Within r2SCAN, MgPdAs [P4/nmm] is found to have a quadrupole coupling size (As) of 56.5 MHz and a highest NQR line (As) of 28.2 MHz.
BaNiO3-type BaZrSe₃ was studied in r2SCAN+rVV10, where its quadrupole coupling size (Zr) equals 23.3 MHz, its highest NQR line (Zr) equals 6.99 MHz, its field gradient Vzz (Se) equals -2.67 ×10²¹ V/m² and its field gradient's asymmetry (Se) equals 0.32.